Calculated properties

compound; space group; case; theory; result
InSbS2; R-3m, no. 166; -; r²SCAN; density of states within about 0.4 eV of the Fermi level 0.163 states/eV per atom
Hf6C5O; C2/m; neutral Hf vacancy (site 1 of 2), 36-atom cell; r²SCAN+SOC; density of states within about 0.4 eV of the Fermi level 0.150 states/eV per atom
TaNb4Si3; C2/c, no. 15; neutral Ta on the Nb site (TaNb), 32-atom supercell; GGA-PBEsol; density of states within about 0.4 eV of the Fermi level 0.547 states/eV per atom
Ca6RhPt; Amm2, no. 38; neutral Ca monovacancy (VCa) (site 2 of 4), 24-atom supercell; TM; density of states within about 0.4 eV of the Fermi level 0.596 states/eV per atom
HfZrTaSi6; P2, no. 3; substitutional Nb on the Ta site (NbTa), 1 of 4 replaced; r²SCAN; density of states within about 0.4 eV of the Fermi level 0.264 states/eV per atom
Zr5Pb3P; P63/mcm, no. 193; neutral Pb monovacancy (VPb), 36-atom supercell; r²SCAN+rVV10; density of states within about 0.4 eV of the Fermi level 0.595 states/eV per atom
CaPdAlGe; R3m; -; r²SCAN; density of states within about 0.4 eV of the Fermi level 0.450 states/eV per atom
WC-type NbN; P-6m2; -; vdW-DF2; density of states within about 0.4 eV of the Fermi level 0.146 states/eV per atom
Zr3AlS; Cmcm, no. 63; -; r²SCAN; density of states within about 0.4 eV of the Fermi level 0.637 states/eV per atom
Pt2AuCu5; I4/mmm, no. 139; -; r²SCAN; density of states within about 0.4 eV of the Fermi level 0.391 states/eV per atom
Sn4BiTe5; I4/m, no. 87; substitutional I on the Te site (ITe) (next to 1 Bi and 5 Sn), 1 of 15 replaced; HSE; density of states within about 0.4 eV of the Fermi level 0.374 states/eV per atom
HfTa5C6; C2/m; -; HSE; density of states within about 0.4 eV of the Fermi level 0.229 states/eV per atom
BaNi2Cu3; Cmcm, no. 63; neutral interstitial O (O_i), 24-atom supercell; BEEF-vdW; density of states within about 0.4 eV of the Fermi level 0.701 states/eV per atom
CrAl5; C2/c, no. 15; substitutional Mn on the Cr site (MnCr), 1 of 6 replaced; MS-B86bl; "density of states within about 0.4 eV of the Fermi level 0.355 states/eV per atom; spin polarisation near the Fermi level 7.59 %; net spin moment of the cell 4.21 μB; largest spin moment on one atom 1.782 μB"
TiMo2Al2; P4/mbm; neutral Ti vacancy, 30-atom cell; HSE; density of states within about 0.4 eV of the Fermi level 0.349 states/eV per atom
BiSb2GaTe6; P1, no. 1; neutral Sb monovacancy (VSb) (site 1 of 2), 30-atom supercell; rVV10; density of states within about 0.4 eV of the Fermi level 0.426 states/eV per atom
PdAu3Ag5Sn3; P3m1, no. 156; substitutional Pt on the Pd site (PtPd), 1 of 4 replaced; r²SCAN; density of states within about 0.4 eV of the Fermi level 0.323 states/eV per atom
K3N; P63/mcm, no. 193; -; vdW-DF-C09; density of states within about 0.4 eV of the Fermi level 0.765 states/eV per atom
SrRh6Sn3As; P-6m2; neutral Sn vacancy, 33-atom cell; r²SCAN; density of states within about 0.4 eV of the Fermi level 0.541 states/eV per atom
Cu2GeSSe2; Cm, no. 8; substitutional Ga on the Ge site (GaGe), 1 of 5 replaced; r²SCAN; density of states within about 0.4 eV of the Fermi level 0.252 states/eV per atom
Ti4AgZn; P4/mmm, no. 123; -; SCAN+rVV10; density of states within about 0.4 eV of the Fermi level 0.703 states/eV per atom
CrRh6Sn; P4/mmm, no. 123; substitutional Sb on the Sn site (SbSn), 1 of 4 replaced; GGA-PBEsol; "density of states within about 0.4 eV of the Fermi level 0.841 states/eV per atom; spin polarisation near the Fermi level 13.86 %; net spin moment of the cell 2.139 μB; largest spin moment on one atom 0.980 μB"
Ba4SrGaAl5; P-6m2, no. 187; -; r²SCAN+D4; density of states within about 0.4 eV of the Fermi level 0.654 states/eV per atom
TiRu2Ni2Al3; Cm, no. 8; -; LDA; density of states within about 0.4 eV of the Fermi level 0.469 states/eV per atom